First-principles data

| Compound | Symmetry | Method | ε(0) |
|---|---|---|---|
| InGaAlBAs4 | No. 82 | r2SCAN | 13 |